| Compound | Case | Method | Remark | Result |
|---|---|---|---|---|
| TiN(001)/a-Al$_2$O$_3$/TiN(001) (+5.2 O/nm²) | O on N's site (4.3 Å into the electrode from the electrode's outer plane; nearest its centre are O at 0.0 Å, Ti at 2.2 Å and Ti at 2.2 Å) in a stack | PBEsol on r²SCAN geometries | atoms' shifts narrowly missed their lab check; one small model of the interface; the stack has a lower, rebuilt form | initial-state Ti 2p binding-energy shift caused by the defect (mean over 4 atoms 2.2 Å from the defect's centre, the lower in value of 2 sorts there) 0.01 eV; initial-state Ti 2p binding-energy shift caused by the defect (mean over 2 atoms 2.2 Å from the defect's centre, the higher in value of 2 sorts there) 0.14 eV; initial-state N 1s binding-energy shift caused by the defect (mean over 10 atoms 3.0 Å from the defect's centre) 0.06 eV |
| m-phase HfO$_2$(001) contacted on both sides by Ti$_3$AlC(001) | Al on Ti's site (in the electrode's outer plane; nearest its centre are Al at 0.0 Å, O at 1.8 Å and C at 2.1 Å) in a stack | PBEsol on r²SCAN geometries | atoms' shifts narrowly missed their lab check; one small model of the interface; the stack's own moments are left out | initial-state Ti 2p binding-energy shift caused by the defect (one atom 3.9 Å from the defect's centre) -0.05 eV; initial-state O 1s binding-energy shift caused by the defect (one atom 4.1 Å from the defect's centre) -0.04 eV |